{"compound": "[Sn(NH₃)₂(H₂O)₂]2+ cation in aqueous media", "system": "distorted seesaw, singlet", "method": "ωB97M-V/SMD//B3LYP-D4 with no outer waters", "Sn–N(ammine) Wiberg bond order": 0.48, "smallest Sn–O(water) Wiberg bond index (WBI)": 0.24, "largest Sn–O(water) Wiberg bond index": 0.25}